Computed values

With r2SCAN+rVV10, we obtain for PtCuS2 (space group No. 84) (remark: the magnetic order is undecided) a net magnetization of 0.00 μ_B/atom.

With r²SCAN, we obtain for BaGaGe (space group P3m1) a net magnetization of 0.00 μ_B/atom.